First-principles data

CoCp2 adsorbed on hydroxylated monoclinic HfO2(-111), with 2.3 terminal OH and 2.3 bridging OH per nm², coverage 0.76 per nm², intact by r²SCAN+rVV10 → energy cost of deforming the surface to its adsorbed geometry 0.20 eV, adsorbate strain energy (distortion/interaction analysis) 0.08 eV, interaction energy between the distorted adsorbate and distorted surface -1.28 eV, E_c^nl contribution to E_ads -0.48 eV